Simulation summary

DD-RSH-CAM predicts that B-site Li in zinc-blende boron phosphide (F-43m, No. 216) has a most positive stable charge state of 1 e and a lowest stable charge state of -2 e.
DD-RSH-CAM predicts that Ca-site Re in alpha-calcium fluoride (remark: a further charge may be stable; the carriers may be the host's own; a charge may not be stable) has a most positive stable charge state of 4 e.
DD-RSH-CAM predicts that Al-site Pb in GaAlSb2 (P-4m2, No. 115) (ordered alloy) (remark: this method missed its lab check) has a most positive stable charge state of 1 e and a lowest stable charge state of 0.00 e.
HSE06 gives Cu on Bi's site in rhombohedral Bi2Se3 (R-3m) (remark: a further charge may be stable; this method missed its lab check) a most positive stable charge state of 0.00 e and a lowest stable charge state of -2 e.
r2SCAN with HSE06 band edges gives Na in an interstitial position in alpha-niobium dioxide (remark: a lower state may be missing; a further charge may be stable) a most positive stable charge state of 1 e and a lowest stable charge state of 0.00 e.
r2SCAN with HSE06 band edges gives O-site C in rutile germanium dioxide (P42/mnm, No. 136) a most positive stable charge state of 6 e.
r2SCAN+rVV10 with HSE06 band edges gives Li on Cd's site in zinc-blende CdTe (F-43m) (remark: this method missed its lab check) a most positive stable charge state of 0.00 e and a lowest stable charge state of -1 e.
DD-RSH-CAM predicts that Ti-site Na in rhombohedral barium titanate (remark: a further charge may be stable) has a most positive stable charge state of 1 e and a lowest stable charge state of -3 e.
r2SCAN with HSE06 band edges gives Ga-site Re in CuAu-I GaAlAs2 (ordered alloy) (remark: a charge may not be stable) a most positive stable charge state of 2 e and a lowest stable charge state of -1 e.
r2SCAN with HSE06 band edges predicts that Bi-site Au in Aurivillius-phase strontium bismuth tantalate (Cmc21, No. 36) (remark: the carriers may be the host's own; a charge may not be stable; a further charge may be stable) has a most positive stable charge state of 3 e.
HSE06 gives O in an interstitial position in zinc-blende ZnS (F-43m, No. 216) (remark: a lower state may be missing; this method missed its lab check) a most positive stable charge state of 1 e and a lowest stable charge state of -2 e.
r2SCAN with HSE06 band edges predicts that O-site Br in bixbyite lanthanum oxide (remark: a further charge may be stable; this method missed its lab check) has a most positive stable charge state of 1 e and a lowest stable charge state of 0.00 e.
DD-RSH-CAM predicts that Al-site Nb in InAl3As4 (P-43m, No. 215) (ordered alloy) (remark: a charge may not be stable) has a most positive stable charge state of 2 e.
HSE06 predicts that Sb-site Se in Al8SbAs7 (F-43m, No. 216) (ordered alloy) (remark: this method missed its lab check) has a most positive stable charge state of 1 e and a lowest stable charge state of 0.00 e.
r2SCAN+rVV10 with HSE06 band edges predicts that S-site N in Ge4SeS3 (P-1, No. 2) (alloy with ordered site occupancy, 2i crystallographic site with 3 adjacent germanium atoms, 2.44 Å away on average) (remark: a further charge may be stable; this method missed its lab check) has a most positive stable charge state of 0.00 e and a lowest stable charge state of -1 e.
DD-RSH-CAM gives C-site Rh in silicon carbodiimide nitride (Aea2, No. 41) (remark: a further charge may be stable) a most positive stable charge state of 1 e.
DD-RSH-CAM predicts that Te on S's site in wurtzite CdS (P63mc) (remark: a further charge may be stable) has a most positive stable charge state of 2 e and a lowest stable charge state of 0.00 e.
HSE06 predicts that Li in an interstitial position in aluminum antimonide (F-43m, No. 216) (remark: a lower state may be missing; this method missed its lab check) has a most positive stable charge state of 1 e and a lowest stable charge state of 0.00 e.
HSE06 predicts that Pt in an interstitial position in InAlP2 (P-4m2, No. 115) (remark: a lower state may be missing; this method missed its lab check) has a most positive stable charge state of 1 e and a lowest stable charge state of 0.00 e.
r2SCAN with HSE06 band edges gives Pb-site Sc in tetragonal lead titanate (remark: a further charge may be stable; this method missed its lab check) a most positive stable charge state of 1 e and a lowest stable charge state of 0.00 e.
HSE06 gives W in an interstitial position in cristobalite-like germanium diselenide (I-42d, No. 122) (remark: a lower state may be missing; a further charge may be stable; this method missed its lab check) a most positive stable charge state of 3 e.
DD-RSH-CAM predicts that In on Zn's site in MgZn3Se4 (P-43m) (an ordered alloy) (remark: a lower state may be missing; a further charge may be stable; this method missed its lab check) has a most positive stable charge state of 1 e and a lowest stable charge state of -1 e.
r2SCAN+rVV10 with HSE06 band edges predicts that In-site Re in In3AlAs4 (P-43m, No. 215) (ordered alloy) (remark: a charge may not be stable) has a most positive stable charge state of 2 e.
HSE06 gives Co in an interstitial position in HZO (Cmmm, No. 65) (remark: a lower state may be missing; a charge may not be stable; a further charge may be stable; this method missed its lab check) a most positive stable charge state of 4 e.